compound & system & method & remark & O K-edge absorption onset shift relative to the same atom without the defect [eV] & shift of the intensity-weighted mean energy of the O K-edge absorption vs. the same atom with the defect absent [eV] \\
\hline
amorphous InGaZnO$_{4}$ with a low mass density of 4.75 g cm⁻³ & O atom (neighbours Ga at 1.82 Å (which has 3 O), Ga at 1.89 Å (4 O), In at 2.22 Å (5 O); 2.98 Å from the defect) at an O vacancy (charge +2; the missing O was bonded to 1 Ga and 2 Zn; nearest metals Ga at 2.5 Å, Zn at 2.8 Å, Zn at 2.9 Å, In at 3.0 Å and Ga at 3.7 Å) & LAK with a full core hole on r2SCAN geometries & such values missed their lab check; a learned potential made the glass & -0.18 & 0.03 \\